First-principles data

At the Boltzmann equation in PET-MAD, on a structure that the potential relaxed and DFT didn't level, cadmium tin arsenide (CdSnAs2) in I-42d, No. 122 (temperature: 300, grain: 50) shows an average lattice thermal conductivity at room temperature from the Boltzmann transport equation with a machine-learned potential of 10.16 W/(m K), a lattice thermal conductivity along the most conductive direction at room temperature from the Boltzmann transport equation with a machine-learned potential of 10.29 W/(m K), a LTC in the most thermally resistive direction at room temperature from the phonon Boltzmann equation with MLIP force constants of 10.10 W/(m K), a κph anisotropy ratio (max/min, 300 K, MLFF + BTE) of 1.02, a direction-averaged LTC in the isotopically pure limit at room temperature (MLP-based phonon BTE) of 10.32 W/(m K) and a mean ratio of phonon linewidth to phonon frequency at room temperature from the Boltzmann equation with MLIP force constants of 1.47 %. In experiments on it, the thermal conductivity is 4 W/(m K) (chalcopyrite, 300 K). According to Boltzmann equation in PET-MAD, on a structure that the potential relaxed and DFT didn't, AlCaGa2N3O in P3m1, No. 156 (temperature: 300) has an average lattice thermal conductivity at room temperature from the Boltzmann transport equation with a machine-learned potential of 44.85 W/(m K), a lattice thermal conductivity along the most conductive direction at room temperature from the Boltzmann transport equation with a machine-learned potential of 54.05 W/(m K), a LTC in the most thermally resistive direction at room temperature from the phonon Boltzmann equation with MLIP force constants of 26.46 W/(m K), a κph anisotropy ratio (max/min, 300 K, MLFF + BTE) of 2.04, a direction-averaged LTC in the isotopically pure limit at room temperature (MLP-based phonon BTE) of 47.23 W/(m K) and a mean ratio of phonon linewidth to phonon frequency at room temperature from the Boltzmann equation with MLIP force constants of 0.50 %. At the Boltzmann equation in PET-OMat, on a structure that the potential relaxed and DFT didn't level, AgPb2Cu2V3O12 in I41/acd (temperature: 300) shows an average lattice thermal conductivity at room temperature from the Boltzmann transport equation with a machine-learned potential of 0.80 W/(m K), a lattice thermal conductivity along the most conductive direction at room temperature from the Boltzmann transport equation with a machine-learned potential of 0.90 W/(m K), a LTC in the most thermally resistive direction at room temperature from the phonon Boltzmann equation with MLIP force constants of 0.62 W/(m K), a κph anisotropy ratio (max/min, 300 K, MLFF + BTE) of 1.44, a direction-averaged LTC in the isotopically pure limit at room temperature (MLP-based phonon BTE) of 0.80 W/(m K) and a mean ratio of phonon linewidth to phonon frequency at room temperature from the Boltzmann equation with MLIP force constants of 7.91 %. According to Boltzmann equation in PET-MAD, on a structure that the potential relaxed and DFT didn't, BaCu2O2 in I4_1/amd, No. 141 (temperature: 300) has an average lattice thermal conductivity at room temperature from the Boltzmann transport equation with a machine-learned potential of 2.43 W/(m K), a lattice thermal conductivity along the most conductive direction at room temperature from the Boltzmann transport equation with a machine-learned potential of 2.74 W/(m K), a LTC in the most thermally resistive direction at room temperature from the phonon Boltzmann equation with MLIP force constants of 1.79 W/(m K), a κph anisotropy ratio (max/min, 300 K, MLFF + BTE) of 1.53, a direction-averaged LTC in the isotopically pure limit at room temperature (MLP-based phonon BTE) of 2.44 W/(m K) and a mean ratio of phonon linewidth to phonon frequency at room temperature from the Boltzmann equation with MLIP force constants of 4.66 %. According to Boltzmann equation in PET-MAD, on a structure that the potential relaxed and DFT didn't, Cs4Mg7In2Sn2Sb12 in P23 (temperature: 300) has an average lattice thermal conductivity at room temperature from the Boltzmann transport equation with a machine-learned potential of 0.20 W/(m K), a lattice thermal conductivity along the most conductive direction at room temperature from the Boltzmann transport equation with a machine-learned potential of 0.20 W/(m K), a LTC in the most thermally resistive direction at room temperature from the phonon Boltzmann equation with MLIP force constants of 0.20 W/(m K), a κph anisotropy ratio (max/min, 300 K, MLFF + BTE) of 1.00, a direction-averaged LTC in the isotopically pure limit at room temperature (MLP-based phonon BTE) of 0.20 W/(m K) and a mean ratio of phonon linewidth to phonon frequency at room temperature from the Boltzmann equation with MLIP force constants of 7.44 %. At the Boltzmann equation in PET-OMat, on a structure that the potential relaxed and DFT didn't level, Pb3BiNiNb3O13 in Cc (temperature: 300) shows an average lattice thermal conductivity at room temperature from the Boltzmann transport equation with a machine-learned potential of 0.92 W/(m K), a lattice thermal conductivity along the most conductive direction at room temperature from the Boltzmann transport equation with a machine-learned potential of 1.01 W/(m K), a LTC in the most thermally resistive direction at room temperature from the phonon Boltzmann equation with MLIP force constants of 0.81 W/(m K), a κph anisotropy ratio (max/min, 300 K, MLFF + BTE) of 1.25, a direction-averaged LTC in the isotopically pure limit at room temperature (MLP-based phonon BTE) of 0.92 W/(m K) and a mean ratio of phonon linewidth to phonon frequency at room temperature from the Boltzmann equation with MLIP force constants of 5.37 %. According to Boltzmann equation in PET-MAD, on a structure that the potential relaxed and DFT didn't, ordered Ga0.5Al0.5F3 in R-3, No. 148 (temperature: 300) has an average lattice thermal conductivity at room temperature from the Boltzmann transport equation with a machine-learned potential of 11.60 W/(m K), a lattice thermal conductivity along the most conductive direction at room temperature from the Boltzmann transport equation with a machine-learned potential of 14.15 W/(m K), a LTC in the most thermally resistive direction at room temperature from the phonon Boltzmann equation with MLIP force constants of 10.32 W/(m K), a κph anisotropy ratio (max/min, 300 K, MLFF + BTE) of 1.37, a direction-averaged LTC in the isotopically pure limit at room temperature (MLP-based phonon BTE) of 11.62 W/(m K) and a mean ratio of phonon linewidth to phonon frequency at room temperature from the Boltzmann equation with MLIP force constants of 1.54 %. According to Boltzmann equation in PET-MAD, on a structure that the potential relaxed and DFT didn't, titanium nickel tin (TiNiSn) in F-43m, No. 216 (temperature: 300) has an average lattice thermal conductivity at room temperature from the Boltzmann transport equation with a machine-learned potential of 16.91 W/(m K), a lattice thermal conductivity along the most conductive direction at room temperature from the Boltzmann transport equation with a machine-learned potential of 16.91 W/(m K), a LTC in the most thermally resistive direction at room temperature from the phonon Boltzmann equation with MLIP force constants of 16.91 W/(m K), a κph anisotropy ratio (max/min, 300 K, MLFF + BTE) of 1.00, a direction-averaged LTC in the isotopically pure limit at room temperature (MLP-based phonon BTE) of 17.90 W/(m K) and a mean ratio of phonon linewidth to phonon frequency at room temperature from the Boltzmann equation with MLIP force constants of 0.58 %. When it is measured, the thermal conductivity is 9.3 W/(m K) (half-Heusler, 298 K).